Calculated properties

| crystal | space group | case | method | remark | nearest-neighbour H–O distance, charge state +1 [Å] | nearest-neighbour H–Pb distance, charge state -1 [Å] | nearest-neighbour H–Pb distance, charge state -3 [Å] |
|---|---|---|---|---|---|---|---|
| orthorhombic perovskite PbZrO<sub>3</sub> | Pbam | H<sub>i</sub> | DD-RSH-CAM | this charge state isn't settled | 0.95 | 2.07 | 2.02 |